DFT results

compound & symmetry & functional & incompressibility [GPa] & experiment \\
\hline
LuNi2B2C (lutetium nickel borocarbide) & I4/mmm & PBE+D3 & 202 & - \\
B2 thallium(I) chloride & - & vdW-DF-cx & 29 & bulk modulus 23.6 GPa (cubic, single crystal, 293 K, from single-crystal elastic constants) \\